With r2SCAN, we obtain for ZrN (Fm-3m) (uniaxial deformation normal to the (110) planes, Poisson effect suppressed) a relative change in volume ΔV/V_0 under 1.2% tensile strain of 1.2 %, a relative change in volume ΔV/V_0 under 3% tensile strain of 3.0 %, a relative change in volume ΔV/V_0 under 6% tensile strain of 6.0 %, a relative change in volume ΔV/V_0 under 9% tensile strain of 9.0 %, a relative change in volume ΔV/V_0 under 12% tensile strain of 12.0 % and a relative change in volume ΔV/V_0 under 15% tensile strain of 15.0 %.
Calculations on Ru (Fm-3m) (under a constant hydrostatic pressure of 8 GPa, in tension along [111], other stresses relaxed, stress and strain counted from the hydrostatic state) with r2SCAN (remark: past the first instability in r2SCAN) yield a relative change in volume ΔV/V_0 under 5% tensile strain of 3.2 %, a relative change in volume ΔV/V_0 under 7.5% tensile strain of 5.0 %, a relative change in volume ΔV/V_0 under 10% tensile strain of 6.8 %, a relative change in volume ΔV/V_0 under 12.5% tensile strain of 8.4 %, a relative change in volume ΔV/V_0 under 15% tensile strain of 10.1 % and a relative change in volume ΔV/V_0 under 17.5% tensile strain of 11.8 %.